Simulation summary

Formula & Symmetry & System & Functional & Remark & Result \\
\hline
amorphous In-Ga mixed oxide with a molar In-to-Ga ratio of 1:1 & - & In atom (bonded to 6 O; 3.88 Å from the defect) at an O vacancy holding two H (charge 0; as two H on metals; the missing O was bonded to 2 In and 1 Ga; nearest metals Ga at 1.7 Å, In at 2.2 Å, In at 2.2 Å, In at 3.6 Å and Ga at 3.7 Å) & r2SCAN & such values missed their lab check, which had only other elements; a learned potential made the glass & ¹¹⁵In quadrupolar coupling constant C_Q -189 MHz; η_Q 0.81 \\
hexagonal GaN & P63mc & Be interstitial at a threading edge dislocation, Burgers vector 1/3⟨11-20⟩, line along [0001], glide plane (1-100), core structure: 8 ring, one defect per 10.4 Å of line & r2SCAN & this method missed its lab check in Si; the clean core has a lower form, which was corrected for; the core shifts or is rebuilt, so it depends on the defects' spacing & binding energy to the dislocation (positive = attractive) for a mid-gap Fermi level, charge state 0 at the core and +2 in the bulk 4.39 eV; defect–dislocation interaction energy at defect charge q = +2, with attraction counted as positive 3.26 eV \\
theta-Al2O3 & - & magnesium-for-aluminum substitution (Mg_{Al}), charge 0, spin 1/2, on the Al site with 6 O at a mean 1.93 Å, about C1 symmetry, nucleus: Al with 4 O at 1.73 to 1.83 Å, 1.83 Å from the atom with the most spin & HSE06 & HSE06, which gave the structure, may spread the hole too far; the isotropic part lacks core polarization & principal ²⁷Al hyperfine coupling of smallest magnitude -19.7 MHz; principal ²⁷Al hyperfine coupling of second-largest magnitude -23.4 MHz; largest-magnitude principal component of A(²⁷Al) -23.6 MHz \\
HfO2 & Pca21 & C on O's site next to Sr on Hf's site, charge -2, at a 4-fold site of O, C1 symmetry, local vibrational mode: the only one, an asymmetric Hf-C-Hf stretch & HSE06 at r2SCAN's lattice & its lab check passed, but had no case like this & wave number within the harmonic approximation 901 cm-1 \\
fluorinated anatase TiO2 (001) surface bearing 4.7 terminal F/nm², after 0.8 O/nm² were each substituted by 2 F & - & simulation cell with a 1.28 nm² cross-section parallel to the surface & HSE06//r2SCAN+rVV10 & a rebuilt layer, which a real surface needn't reach & vacuum level shift relative to the unmodified surface, referenced to the electrostatic potential deep in the slab 0.05 eV \\
amorphous mixed oxide of indium, gallium and zinc in the atomic proportions 1:3:6 & - & In atom (neighbours O at 2.06, 2.07, 2.15, 2.17 and 2.62 Å; nearest metal Ga at 2.93 Å; 2.51 Å from the defect) at an O vacancy (charge +2; the missing O was bonded to 1 In, 1 Ga and 2 Zn; nearest metals Ga at 2.2 Å, Zn at 2.2 Å, Zn at 2.3 Å, In at 2.5 Å and Zn at 2.9 Å) & HSE06 on r2SCAN geometries & such values missed their lab check, which had only other elements; a learned potential made the glass & ¹¹⁵In quadrupolar coupling constant C_Q -330 MHz; η_Q 0.08 \\
amorphous Ga-Zn mixed oxide with a molar Ga-to-Zn ratio of 2:1 & - & Ga atom (bonded to 5 O; 3.46 Å from the defect) at an O vacancy (charge +2; the missing O was bonded to 2 Ga and 1 Zn; nearest metals Ga at 1.9 Å, Ga at 2.1 Å, Zn at 2.5 Å, Ga at 3.4 Å and Ga at 3.5 Å) & LAK on r2SCAN geometries & such values missed their lab check; a learned potential made the glass & quadrupole interaction constant C_Q of the ⁷¹Ga nucleus 7.2 MHz \\
pristine AlAs(110) & - & reaction Sn (adatom) + Al (top layer) → Sn (top layer) + Al (adatom) (incorporation of an adatom), calculated in a cell of 1.36 square nanometers & r2SCAN+rVV10 & - & change in the cell's outward dipole (with Sn in the top layer, and the Al atom that it displaced as an adatom nearby, from the slab with Sn as an adatom) -0.01 e Å \\
a Si vacancy near the interface of Si4O5N2 on Si(001) & - & 7.7 Å into the Si from interface 1, at a site bonded to 4 Si & HISS & one site in one model; a broken-symmetry spin state; the same calculation in HSE06 missed its lab check & effective correlation energy U (negative for negative-U behavior), charge state -1 0.30 eV \\
gas-phase ligand exchange Ru(CH2CHCH2)2(cod) + SiH3N(CH3)2 → Ru(CH2CHCH2)(N(CH3)2)(cod) + SiH3CH2CHCH2 & - & cod: 1,5-cyclooctadiene & ωB97X-D3(BJ) & - & Ru–C bond distance (reacting bond, first reactant) 2.17 Å; BO_Mayer(Ru–C) of the reacting bond in reactant 1 1.85; net charge on the Ru atom in reactant 1 by Hirshfeld partitioning 0.40 e; r(Si-N) for the reacting bond of reactant 2 1.72 Å; Si–N Mayer bond order in the second reactant (reacting bond) 1.11; Hirshfeld (stockholder) charge of silicon in the second reactant 0.34 e \\
vapour-phase ligand metathesis Pt(CH3)2(1,5-C8H12) + GeH4 → PtH(CH3)(1,5-C8H12) + GeH3CH3 & - & cod: 1,5-cyclooctadiene & r2SCAN-D4//ωB97X-D3(BJ) & not checked against measurements & enthalpy change from reactants to products at 298 K -20.9 kJ/mol \\
hexagonal La2O3 & P-3m1 & N on O's site, net spin 0 μB at charge +7 and 1 μB at charge +6, in a metastable form at charge +6 & DD-r2SCAN & it has rearranged away from the named sites; one charge is never the lowest (negative U); an unsure charge correction & (7+/6+) thermodynamic transition level above the valence band edge 4.09 eV; (7+/6+) thermodynamic transition level below the conduction band edge 1.94 eV \\
amorphous Ga-Zn mixed oxide with a molar Ga-to-Zn ratio of 5:1 & - & O atom (bonded to 3 Ga at 1.83 to 1.91 Å), quenched, defect-free, sample ID 5 & r2SCAN with semicore states & such values missed their lab check; a learned potential made the glass & ¹⁷O NMR quadrupolar coupling parameter C_Q 5.55 MHz \\
alpha-quartz SiO2 & P3221 & C on O's site next to interstitial K, charge 0, spin 1/2, about C1 symmetry, nucleus: O with 2 Si at 1.61 Å, 2.74 Å from the atom with the most spin & DD-PBE0 on HSE06 geometries & - & ¹⁷O isotropic hyperfine coupling constant -5.54 MHz; ¹⁷O dipolar hyperfine coupling T (A∥ = a_iso + 2T) -1.40 MHz; ¹⁷O quadrupolar coupling constant C_Q -5.33 MHz; integrated spin magnetization in the atom's Voronoi volume 0.008 electrons \\
diamond cubic Si & Fd-3m & Se on Si's site next to Se on Si's site, charge +1, spin 1/2, about D3d symmetry, nucleus: Si with 3 Si at 2.32 to 2.35 Å and 1 Se at 2.40 Å, with the most spin, mean of 6 alike & HSE06 & probably depends on the cell's size; sensitive to the k-mesh; the isotropic part lacks core polarization & ²⁹Si Fermi contact term -14.2 MHz; anisotropic ²⁹Si hyperfine constant b (A∥ = a + 2b) -5.44 MHz \\
Si–Si bond oxidation in Si(SiH3)F2-SiH3 (Si cluster model) by aqueous HO2⁻ & - & extra explicit H2O: 2, etchant: 1 mol/L, reaction type: multistep oxidation & ωB97M-V/SMD//B3LYP-D4 & this method missed its lab check; in ωB97M-V/SMD it lies below a neighboring minimum, so is no barrier from that side & G_rel of the 1st TS (forming Si–O bond, 25 °C, zero at separated reactants) 20.8 kJ/mol \\
the reaction Ni(tmeda)Cl* → Ni(tmeda)* + Cl* on Al-terminated NiAl(100) & - & tmeda: tetramethylethylenediamine & harmonic transition-state theory on r2SCAN+rVV10//rev-vdW-DF2 & the same calculation in rev-vdW-DF2 missed its lab check on barriers & log10 of the rate constant of the forward reaction in s⁻¹ at 200 °C 10.1; log10 of the rate constant of the forward reaction in s⁻¹ at 300 °C 10.5; log10 of the rate constant of the forward reaction in s⁻¹ at 400 °C 10.8; log10 of the site-normalized backward rate constant in s⁻¹ at unit coverages, 300 °C 10.1 \\
amorphous Ga-Zn mixed oxide with a molar Ga-to-Zn ratio of 1:2 & - & O atom (bonded to 2 Ga and 2 Zn; 2.57 Å from the defect) at an O vacancy holding one H (charge -1; as H on metal; the missing O was bonded to 1 Ga and 2 Zn; nearest metals Zn at 1.5 Å, Ga at 1.6 Å, Zn at 1.9 Å, Ga at 3.2 Å and Zn at 3.2 Å) & LAK on r2SCAN geometries & such values missed their lab check; a learned potential made the glass; metals trap two of the electrons, and in HSE06 such forms are almost never as stable as charge +1 & ¹⁷O NMR quadrupolar coupling parameter C_Q 2.70 MHz \\
atomic I adsorbed on Ni/Si-terminated NiSi(111) precovered with 1.9 Me-amd per nm² & - & 1.54 nm² cell, Me-amd: N,N'-dimethylacetamidinate & RPBE//rev-vdW-DF2 & the same calculation in rev-vdW-DF2 missed its lab check on clean surfaces; the layer rearranges into a higher form than its reference, and a lower one may exist; the search may have missed a lower arrangement of the layer; the clean surface's cell may differ in width & adsorption energy relative to that on the clean surface (positive = destabilized) 0.17 eV \\
amorphous mixed oxide of indium, gallium and zinc in the atomic proportions 3:2:1 & - & In atom (bonded to 6 O at 2.03 to 2.48 Å), quenched, defect-free, sample ID 5 & r2SCAN with semicore states & such values missed their lab check, which had only other elements; a learned potential made the glass & ¹¹⁵In quadrupolar coupling constant C_Q 310 MHz \\
loss of one H atom from adsorbed Ir(CH2CHCH2)3 to the Ir(111) surface, leaving Ir(CH2CHCH2)2(CH2CCH2)* and H*, at an oxygen precoverage of 7.4 atoms per nm² & - & 1.61 nm² of surface per periodic cell & optB88-vdW//rev-vdW-DF2 & the same calculation in rev-vdW-DF2 missed its lab check on clean surfaces' barriers; the barrier may be far too high, as the path may not begin at the reactant's lowest pose; any barrier to entering the layer is left out & E_TS − E(gas-phase reactant) -0.57 eV \\
MgAl2O4 spinel & - & yttrium-for-magnesium substitution (Y_{Mg}) & r2SCAN with HSE06 band edges + a polaron self-interaction correction & such peaks were too low in GaN; this method missed its lab check on levels & photoluminescence peak energy for radiative recombination of a valence-band hole with the defect in charge state 0 5.82 eV \\
solution-phase equilibrium [Sn(C6H5O2)(H2O)2]⁺ ⇄ [Sn(C6H4O2)(H2O)2] + H⁺ (solvent: water) & - & ligand, in any protonation state: catecholate & LC-ωPBE-D3(BJ)/SMD//B3LYP-D4 with no outer waters and a literature proton hydration energy & the same calculation in ωB97M-V/SMD missed its lab check; the method's mean absolute error on like measurements is 4.1 log units & pKa value at 25 °C 0.4 \\
amorphous In-Ga-Zn oxide (In:Ga:Zn = 1:3:2) & - & O atom (bonded to 2 In and 1 Ga; 2.58 Å from the defect) at an O vacancy holding one H (charge -1; as H on metal; the missing O was bonded to 2 Ga and 1 Zn; nearest metals Ga at 1.6 Å, Zn at 1.7 Å, Ga at 1.9 Å, Ga at 2.9 Å and Zn at 3.4 Å) & HSE06 on r2SCAN geometries & such values missed their lab check; a learned potential made the glass; it may ionize in a larger cell; metals trap two of the electrons, and in HSE06 such forms are almost never as stable as charge +1 & ¹⁷O NMR quadrupolar coupling parameter C_Q 4.43 MHz \\
cubic Y2O3 & Ia-3 & silicon-nitrogen pair (Si_{Y}–N_{O}), charge -1, spin 1/2, on the Y site with 6 O at a mean 2.28 Å, about C1 symmetry, nucleus: N with 1 Si at 1.74 Å and 3 Y at 2.41 to 2.47 Å, part of the defect, 4.38 Å from the atom with the most spin & HSE06 & this charge is never the stable one & ¹⁴N A-tensor eigenvalue of smallest magnitude 0.87 MHz; intermediate-magnitude principal value of the ¹⁴N hyperfine tensor 0.90 MHz; largest-magnitude principal component of the nitrogen-14 hyperfine interaction 1.15 MHz; part of the ¹⁴N hyperfine constant a_iso due to core-electron spin polarization -0.02 MHz \\
H-terminated InN(0001) apart from the reaction site & - & reaction GaCl(g) + NH2* → NH(GaHCl)* (insertion in a surface bond) at a surface In atom, θ(H) = 3/4, H adsorbed on a neighbouring In atom, in-plane cell area 1.30 nm² & r2SCAN+rVV10 & other bonds change too; the surface rearranged as it relaxed & zero-point vibrational correction to E_a, from the start of the path -0.18 eV; zero-point energy correction to the transition-state energy relative to the separated reactants -0.16 eV; zero-point vibrational energy (ZPVE) correction to the reaction energy of the product relative to the separated reactants -0.10 eV \\
interstitial H near the interface of orthorhombic HfO2(100) on amorphous SiO2 & - & 3.5 Å into the orthorhombic HfO2 from interface 1, bonded to 1 O at charge +1, bonded to 3 Hf at charge -1, Fermi level at the VBM of orthorhombic HfO2, against H2 molecules & r2SCAN & one site in one model; not checked against measurements & formation energy, charge state +1 -1.83 eV; formation energy, charge state -1 4.44 eV \\
cubic CoSi2 & Fm-3m & (111) cleavage through a layer of substitutional In on Si sites, fluorite-type structure, 2.05 In per nm² (1 per 4 primitive surface cells), charge-neutral cell, cleaved between atomic planes 1.53 Å apart, Si-terminated on both sides & r2SCAN & not checked against measurements & change in rigid work of separation per In atom relative to the pure crystal -1.05 eV; maximum traction under rigid separation 26.6 GPa; relative change in maximum cleavage stress compared with the pristine crystal -13.5 % \\
HfZrO4 & Pc & scandium-fluorine pair (Sc_{Hf}–F_{O}), polar orthorhombic phase, Hf and Zr in alternate (001) planes, charge -1, spin 1/2, on the O site with 2 Hf and 1 Zr at a mean 2.11 Å, about C1 symmetry, nucleus: Zr with 7 O at 2.06 to 2.26 Å, 3.52 Å from the atom with the most spin & DD-PBE0 on HSE06 geometries & hardly checked against measurements for such a metal; the orbital term is left out, and may be large; the isotropic part lacks core polarization & axial hyperfine parameter b of ⁹¹Zr (defined by A∥ = a + 2b) 1.16 MHz \\
tungsten atom replacing iridium at the Σ3 [1-10](112) symmetric tilt grain boundary in IrAl of CsCl type & - & one solute per 0.88 nm² of boundary area & r2SCAN & not checked against measurements & surface binding energy of the solute with respect to a substitutional site in bulk IrAl, solute left in place on cleavage, negative for binding 0.69 eV \\
Mo & Im-3m & ordered alloy with Pd substituting for 1 of 16 Mo atoms, Mo15Pd (Pm-3m), neutral cell & r2SCAN & - & lattice constant a_avg expressed for the parent unit cell 3.150 Å \\
monoclinic ZrO2 & P21/c & Ag on Zr's site, charge +2, spin 1/2, about C1 symmetry, nucleus: O with 1 Ag at 2.10 Å and 3 Zr at 2.24 to 2.57 Å, 2.57 Å from the atom with the most spin & HSE06 & a lower, rearranged state exists & ¹⁷O isotropic hyperfine coupling constant -14.2 MHz; ¹⁷O dipolar hyperfine coupling T (A∥ = a_iso + 2T) -10.5 MHz; ¹⁷O quadrupolar coupling constant C_Q -7.92 MHz; quadrupolar asymmetry parameter η_Q 0.21; integrated spin magnetization in the atom's Voronoi volume 0.077 electrons; PAW-sphere s spin population of the atom 0.002 electrons \\